Formula  Space group  Method  Magnetic anisotropy constant [MJ/m³]  Magnetic anisotropy energy [meV per magnetic atom]  Magnetic anisotropy field [T]  Magnetic hardness parameter  Bound on the energy product [kJ/m³]  Spin magnetisation [T]
manganese iron aluminum oxide (Mn2FeAlO6)  No. 1  r²SCAN with spin–orbit coupling  1.07  0.22  7.6  3.26  25  0.36